Computed values

## ordered In0.4Ga0.4Al0.2N [C222]
PBEsol results
remark: doubtful: it includes the strain energy of another functional's geometry
relative energy E_rel (reference: Imm2 ordering): 0.285 meV atom⁻¹

## SnSi3 [Pm], on the lattice of GeSi3
PBEsol results
⟨dNN⟩: 2.312 Å
average Sn-site bond length (4 nearest neighbors): 2.493 Å